Simulation summary

Hf2Sb2Ti3 [C2/m]
functional: DFT (r2SCAN)
nearest neighbours (Ti–Sb): 2.76 Å
nearest neighbours (Hf–Sb): 2.97 Å

Al4Pt3SiSr2 [P-4m2]
functional: DFT (r2SCAN)
nearest neighbours (Pt–Al): 2.54 Å
nearest neighbours (Al–Si): 2.57 Å
nearest neighbours (Sr–Al): 3.29 Å

Sc2CAs [P63/mmc]
functional: DFT (r2SCAN)
nearest neighbours (Sc–C): 2.31 Å
nearest neighbours (Sc–As): 2.84 Å

Ca3NiPd6Pt2 [R-3m]
functional: DFT (r2SCAN)
nearest neighbours (Ni–Pd): 2.57 Å
nearest neighbours (Pd–Pt): 2.72 Å
nearest neighbours (Ca–Pd): 3.01 Å
nearest neighbours (Ca–Pt): 3.10 Å

Al5Rh4Ru [P4/mmm]
functional: DFT (r2SCAN)
nearest neighbours (Ru–Al): 2.54 Å
nearest neighbours (Rh–Al): 2.55 Å

CuI4Li3 [I-42m]
functional: r2SCAN+rVV10
nearest neighbours (Cu–I): 2.62 Å
nearest neighbours (Li–I): 2.73 Å

Ce5Mn2B6 [R-3m]
functional: DFT (r2SCAN)
nearest neighbours (B–B): 1.78 Å
nearest neighbours (Mn–B): 2.20 Å
nearest neighbours (Ce–B): 2.76 Å
nearest neighbours (Ce–Mn): 2.91 Å

GaLa4Rh [C2/c]
functional: DFT (r2SCAN)
nearest neighbours (La–Rh): 2.79 Å
nearest neighbours (La–Ga): 3.19 Å

C17H14Cl2O4 [P-1]
functional: r2SCAN+rVV10
nearest neighbours (C–H): 1.08 Å
nearest neighbours (C–O): 1.19 Å
nearest neighbours (C–C): 1.38 Å
nearest neighbours (C–Cl): 1.75 Å

Ca3PuN4 [C2/m]
functional: DFT (r2SCAN)
nearest neighbours (Pu–N): 1.97 Å
nearest neighbours (Ca–N): 2.42 Å

Ge2MnZr2 [C2/m]
functional: DFT (r2SCAN)
nearest neighbours (Mn–Ge): 2.41 Å
nearest neighbours (Zr–Ge): 2.76 Å

Al4FeO7 [Cmcm]
functional: r2SCAN+U
nearest neighbours (Al–O): 1.74 Å
nearest neighbours (Fe–O): 2.07 Å

HfMnS4Zn [Imma]
functional: DFT (r2SCAN)
nearest neighbours (Zn–S): 2.31 Å
nearest neighbours (Hf–S): 2.53 Å
nearest neighbours (Mn–S): 2.53 Å

Ir3MgSc4 [R-3m]
functional: DFT (r2SCAN)
nearest neighbours (Sc–Ir): 2.74 Å
nearest neighbours (Sc–Mg): 2.86 Å

AuInS2 [Pccm]
functional: r2SCAN+rVV10
nearest neighbours (Au–S): 2.30 Å
nearest neighbours (In–S): 2.51 Å

CsF6MgSc [Imma]
functional: DFT (r2SCAN)
nearest neighbours (Mg–F): 1.94 Å
nearest neighbours (Sc–F): 1.99 Å
nearest neighbours (Cs–F): 3.07 Å

ZrV2P [Cmcm]
functional: DFT (r2SCAN)
nearest neighbours (V–P): 2.39 Å
nearest neighbours (Zr–P): 2.68 Å

As4GeNi [P21/c]
functional: DFT (r2SCAN)
nearest neighbours (Ni–As): 2.37 Å
nearest neighbours (Ge–As): 2.58 Å

GeY2Zn [P21/m]
functional: DFT (r2SCAN)
nearest neighbours (Zn–Ge): 2.59 Å
nearest neighbours (Y–Ge): 3.02 Å

Au3Ni8Sc [R3m]
functional: DFT (r2SCAN)
nearest neighbours (Ni–Ni): 2.38 Å
nearest neighbours (Ni–Au): 2.77 Å
nearest neighbours (Sc–Ni): 2.78 Å

InSn2Te4 [I-42d]
functional: r2SCAN+rVV10
nearest neighbours (In–Te): 2.87 Å
nearest neighbours (Sn–Te): 3.01 Å

Cs2NaNbBr6 [Fm-3m]
functional: r2SCAN+rVV10
nearest neighbours (Nb–Br): 2.64 Å
nearest neighbours (Na–Br): 2.85 Å
nearest neighbours (Cs–Br): 3.88 Å

Fe2CoSi [P4mm]
functional: DFT (r2SCAN)
nearest neighbours (Fe–Si): 2.39 Å
nearest neighbours (Co–Si): 2.41 Å
nearest neighbours (Fe–Fe): 2.44 Å

Ga2PdSrZn [I-4m2]
functional: DFT (r2SCAN)
nearest neighbours (Pd–Ga): 2.55 Å
nearest neighbours (Zn–Ga): 2.55 Å
nearest neighbours (Sr–Pd): 3.39 Å